Crystal; Symmetry; Theory; Remark; Static εr
K2Ta2Se3S; P3m1, No. 156; DFT (PBEsol); doubtful; 12.5